First-principles data

r2SCAN predicts that monoclinic Hf2IrZn (P21/m) has an occupation n_5d per Hf atom of 3.2, a hafnium 5d band centre (filled states only, Fermi level at zero) of -2.50 eV, an occupation n_5d per Ir atom of 7.9, an iridium 5d band centre (filled states only, Fermi level at zero) of -3.38 eV, an occupation n_3d per Zn atom of 9.9 and a zinc 3d band centre (filled states only, Fermi level at zero) of -7.48 eV.

r2SCAN predicts that Zr4AlGe (P4/mcc) has an occupation n_4p per Ge atom of 3.0 and a germanium 4p band centre (filled states only, Fermi level at zero) of -2.77 eV.

r2SCAN predicts that tetragonal Au2Ca4N (I4/mmm) has an occupation n_5d per Au atom of 9.9, a gold 5d band centre (filled states only, Fermi level at zero) of -4.51 eV, an occupation n_2p per N atom of 4.9 and a nitrogen 2p band centre (filled states only, Fermi level at zero) of -2.05 eV.

r2SCAN predicts that tetragonal AlGa14Sn (P4/mmm) has an occupation n_4s per Ga atom of 1.3, a gallium 4s band centre (filled states only, Fermi level at zero) of -5.16 eV, an occupation n_4p per Ga atom of 1.8, a gallium 4p band centre (filled states only, Fermi level at zero) of -4.45 eV, an occupation n_3p per Al atom of 1.7 and an aluminum 3p band centre (filled states only, Fermi level at zero) of -4.51 eV.